Calculated properties

A Cu dopant on a Co site in GaCoGe in P4/nmm (1 out of 8) was studied in MACE-MPA-0 (machine-learned potential), where its substitutional energy equals 0.84 eV.